First-principles data

free-standing ZrO$_{2}$ slab (parent phase: monoclinic P21/c, orientation: (001), cation layers: 6), 2×1 in-plane supercell, bare slab, 1 Zn replacing Zr plus 1 O vacancy in a 54 Å² cell, dopants in the topmost cation layer by r²SCAN+rVV10 (remark: not checked against measurements) -> mean CN_eff(Zn) 3.4, mean zinc bond length ⟨d⟩ 1.948 Å, avg. Zn partial charge (Bader) 1.29 e, d$_{min}$(Zn–V_O) 2.35 Å, mean bond-vector change far from the dopant atoms 0.02 Å